Simulation summary

trigonal LaInSi2 (P-3m1) (-4.5% (11-20) biaxial strain) was studied in r2SCAN, where its density of electronic states g(E) within roughly 0.2 eV on either side of the Fermi level equals 0.308 states/eV per atom, its E_strain equals 37.85 meV/atom and its mean in-plane stress σ_∥ (positive = tensile) equals -5.721 GPa.
Within SCAN, VWO5 (Amm2) (on the lattice of RuWO5) is found to have a density of electronic states g(E) within roughly 0.2 eV on either side of the Fermi level of 0.239 states/eV per atom, a DOS spin polarization near E_F of 89.32 % and a largest local magnetic moment (spin contribution) of 1.013 Bohr magnetons.
Within rSCAN, orthorhombic Ti3Mo2Zn (Cmmm) is found to have a density of electronic states g(E) within roughly 0.2 eV on either side of the Fermi level of 0.856 states/eV per atom.
trigonal BaLu2Se3 (P-3m1) was studied in optB86b-vdW, where its density of electronic states g(E) within roughly 0.2 eV on either side of the Fermi level equals 0.434 states/eV per atom.
Within r2SCAN, rhombohedral Si5C2Ge3 (R3m) (at p = 2 GPa) is found to have a density of electronic states g(E) within roughly 0.2 eV on either side of the Fermi level of 0.115 states/eV per atom.
Within PBEsol, cubic CdRh2Zn (Fm-3m) is found to have a density of electronic states g(E) within roughly 0.2 eV on either side of the Fermi level of 0.874 states/eV per atom, a polycrystalline shear modulus in the Voigt-Reuss-Hill approximation of 57.11 GPa, a Young's modulus (Voigt–Reuss–Hill average) of 154.8 GPa, a second-order elastic constant C11 of 217.1 GPa, a second-order elastic constant C12 of 158.6 GPa and a second-order elastic constant C44 of 89.19 GPa.
Within r2SCAN, orthorhombic TaMoAs2 (Imm2) (-1% (100) biaxial strain) is found to have a density of electronic states g(E) within roughly 0.2 eV on either side of the Fermi level of 0.334 states/eV per atom, an average band velocity magnitude at E_F of 4.949 10⁵ m/s, a ħω_p (directional average) of 3.727 eV, a ρ_0λ averaged over transport directions of 18.81 10⁻¹⁶ Ω m², an E_strain of 3.323 meV/atom and a mean in-plane stress σ_∥ (positive = tensile) of -3.200 GPa.
Within LDA, tetragonal ScHfAu2 (I4/mmm) (in the unit cell of ScHfIr2) is found to have a density of electronic states g(E) within roughly 0.2 eV on either side of the Fermi level of 0.923 states/eV per atom and an average band velocity magnitude at E_F of 4.528 10⁵ m/s.